Calculated properties

Task: estimate the PET-MAD-S 1.6 (machine-learned potential) result for Hg2SeTe (R3m).
Answer: min. optical phonon freq. at Γ (imag. as negative) 13.62 1/cm